Calculated properties

Compound  System  Functional  Remark  Result
a-SiO2 (1 OH per 6 Si, Si36O75H6 supercell)  reaction Si-OH + H2S → Si-SH + H2O of one molecule with one Si-OH bond, lowest found in a search over such bonds  r2SCAN+rVV10  this method missed its lab check on reaction energies; the glass is a bond-switching model  reaction energy ΔE (from the isolated molecule and bare glass, byproduct released as gas, negative if favorable) 0.53 eV
H2(ads) → 2 H(ads) on Mo(110) covered with 1.8 CH2CHCHCH2 nm⁻²  1.12 nm² cell  optB88-vdW//rev-vdW-DF2  not checked against measurements; the layer has a lower arrangement that the search missed  reaction energy at infinite separation of the adsorbed species -1.11 eV